Simulation summary

When orthorhombic SrCu3O4 in Cmmm, #65 is calculated with r2SCAN+D3(BJ)-ATM, the largest on-site spin moment is 0.573 Bohr magnetons. We ran DFT (LDA) on CrTiSi3C5 in P3m1 (-1% biaxial strain in the (0001) plane) and found that its largest on-site spin moment is 1.759 Bohr magnetons, its strain energy is 3.171 meV per atom and its mean biaxial stress (tension positive) is -4.677 GPa. When monoclinic CrF4 (chromium(IV) fluoride) in P21/c, #14 is calculated with optB86b-vdW, the largest on-site spin moment is 1.903 Bohr magnetons. When triclinic Hg2MnZnS2Se2 in P1, #1 ((001) biaxial strain, ε = +3%) is calculated with hybrid DFT (HSE06), the largest on-site spin moment is 4.485 Bohr magnetons. When Ba2V3O9 in P21 (+1% biaxial strain in the (001) plane, other dimensions held) is calculated with DFT-PBEsol, the largest on-site spin moment is 0.713 Bohr magnetons, the strain energy is 1.222 meV per atom and the mean biaxial stress (tension positive) is 1.324 GPa. When monoclinic Rb4IrO4 in C2/m, #12 is calculated with r2SCANh, the largest on-site spin moment is 1.403 Bohr magnetons. We ran r2SCAN+rVV10 on rhombohedral ZnRhF6 in R-3, #148 ((0001) biaxial strain, ε = +2.4%) and found that its largest on-site spin moment is 0.641 Bohr magnetons. We ran r2SCAN+D3(BJ)-ATM on trigonal VWSe3Te in P3m1, #156 and found that its largest on-site spin moment is 1.062 Bohr magnetons. We ran DFT (LDA) on rhombohedral Na2RuCl6 in R-3, #148 and found that its largest on-site spin moment is 1.367 Bohr magnetons. We ran HISS on Cs2VI3F in Immm (+3% uniaxial strain along [010]) and found that its largest on-site spin moment is 2.484 Bohr magnetons, its strain energy is 3.475 meV per atom and its σ_uniaxial (tensile > 0) is 0.963 GPa. When orthorhombic gadolinium scandium oxide is calculated with LDA+U, the largest on-site spin moment is 6.862 Bohr magnetons. When monoclinic Ni3NCl2I in Pm, #6 is calculated with DFT (r2SCAN) (remark: doubtful), the largest on-site spin moment is 1.278 Bohr magnetons.